| Compound | Case | Functional | Remark | Result |
|---|---|---|---|---|
| the gas-phase reaction SiCl2(NCMe) → SiCl2 + MeCN | NCMe: acetonitrile | a collision-limit estimate on r2SCAN-D4//PBE0-D3(BJ) | not checked against measurements | maximum possible log10 k∞ at 200 °C, k∞ in s⁻¹ 11.5; maximum possible log10 k∞ at 300 °C, k∞ in s⁻¹ 12.5 |
| gas-phase reaction TeMe(SiH3) → TeMe + SiH3 | - | a collision-limit estimate on ωB97M-V//PBE0-D3(BJ) | not checked against measurements; spin-orbit coupling is treated only roughly | maximum possible log10 k∞ at 200 °C, k∞ in s⁻¹ -10.5; maximum possible log10 k∞ at 300 °C, k∞ in s⁻¹ -5.7; maximum possible log10 k∞ at 400 °C, k∞ in s⁻¹ -2.2 |
| the gas-phase reaction InMe(OH)2 → InMe(OH) + OH | - | a collision-limit estimate on ωB97M-V//PBE0-D3(BJ) | not checked against measurements | maximum possible log10 k∞ at 200 °C, k∞ in s⁻¹ -22.5; maximum possible log10 k∞ at 300 °C, k∞ in s⁻¹ -15.5; maximum possible log10 k∞ at 400 °C, k∞ in s⁻¹ -10.5 |
| gas-phase reaction SnCl(NH2)3 → SnCl(NH2)2 + NH2 | - | a collision-limit estimate on CCSD(T)//PBE0-D3(BJ) | not checked against measurements | maximum possible log10 k∞ at 200 °C, k∞ in s⁻¹ -14.9; maximum possible log10 k∞ at 300 °C, k∞ in s⁻¹ -9.1; maximum possible log10 k∞ at 400 °C, k∞ in s⁻¹ -4.9 |
| gas-phase reaction AlH2(OiPr) → AlH2 + OiPr | - | a collision-limit estimate on CCSD(T)//PBE0-D3(BJ) | not checked against measurements | maximum possible log10 k∞ at 200 °C, k∞ in s⁻¹ -36.1; maximum possible log10 k∞ at 300 °C, k∞ in s⁻¹ -26.6; maximum possible log10 k∞ at 400 °C, k∞ in s⁻¹ -19.9 |
| gas-phase reaction SiH3(CF3) → SiH3 + CF3 | - | a collision-limit estimate on ωB97M(2)//PBE0-D3(BJ) | not checked against measurements | maximum possible log10 k∞ at 200 °C, k∞ in s⁻¹ -21.1; maximum possible log10 k∞ at 300 °C, k∞ in s⁻¹ -14.2; maximum possible log10 k∞ at 400 °C, k∞ in s⁻¹ -9.4 |
| the gas-phase reaction GeMe3(SiH3) → GeMe3 + SiH3 | - | a collision-limit estimate on r2SCAN-D4//PBE0-D3(BJ) | not checked against measurements | maximum possible log10 k∞ at 200 °C, k∞ in s⁻¹ -13.3; maximum possible log10 k∞ at 300 °C, k∞ in s⁻¹ -7.8; maximum possible log10 k∞ at 400 °C, k∞ in s⁻¹ -3.9 |
| gas-phase reaction Ti(C5Me5)(OMe)3 → Ti(C5Me5)(OMe)2 + OMe | - | a collision-limit estimate on ωB97M(2)//PBE0-D3(BJ) | not checked against measurements | maximum possible log10 k∞ at 200 °C, k∞ in s⁻¹ -21.1; maximum possible log10 k∞ at 300 °C, k∞ in s⁻¹ -14.0; maximum possible log10 k∞ at 400 °C, k∞ in s⁻¹ -9.1 |